Q: What does MACE-MPA-0 (machine-learned potential) give for CrTa₂Ti [P4/mmm]?
A: The atomic volume is 16.3 Å3/atom.

Q: What does HISS give for AsGa₃InN₃ [Cm] ((010) plane strained biaxially by +3%)?
A: The atomic volume is 15.0 Å3/atom.

Task: estimate the HSE06 result for AgPPd [F4̄3m].
Answer: atomic volume 16.7 Å3/atom

Task: estimate the r2SCAN result for Bi₂In₅PSb₂ [C2/m].
Answer: atomic volume 28.3 Å3/atom